DFT results

r2SCAN gives a free-standing [100] nanowire (d = 0.86 nm) of NiSi2 (Fm-3m, no. 225) (24 atoms per repeat, as Ni8Si16) (remark: not checked against measurements; magnetic here, unlike the bulk, perhaps spuriously) an excess energy with respect to bulk at 0 K of 0.635 eV atom⁻¹ and an excess energy per unit nominal surface area at 0 K of 1.68 J m-2.
vdW-DF2 gives HNEt2 adsorbed on bare Mo(110) (coverage 0.89 per nm², intact) (remark: the same calculation in r2SCAN+rVV10 missed its lab check) an adsorption energy, defined as E(adsorbate/surface) − E(surface) − E(free adsorbate) of -0.96 eV.